At the r²SCAN level, extra O atom at an interstitial site near the amorphous Hf$_{0.5}$Zr$_{0.5}$O$_2$/amorphous SiO$_2$ interface (4.0 Å into the amorphous Hf$_{0.5}$Zr$_{0.5}$O$_2$ layer from interface #1, charge-+2 geometry bonded to 3 Hf + 1 O, charge--2 geometry bonded to 1 Hf + 1 Si) (remark: one site in one model; a metastable level in HSE06; the glass itself may hold the carrier; includes a wider rearrangement of the stack; not converged with the cell's size; its depth differs with its charge; the same calculation in HSE06 missed its lab check) shows a defect level (-1/-2) above E$_V$ of a-Hf$_{0.5}$Zr$_{0.5}$O$_2$ of 0.33 eV.